Formula, Theory, Remark, ΔE of reaction with adsorbates at infinite separation [eV]
the reaction NH2NH* → NH2N* + H* on Ru(10-15), rev-vdW-DF2, not checked against measurements, -0.16
conversion of adsorbed Mo(C2H5)F4 and adsorbed hydrogen into adsorbed MoF4 and adsorbed C2H6 on Mo(110), r2SCAN+rVV10//rev-vdW-DF2, this method puts whole depositions too far uphill, 0.08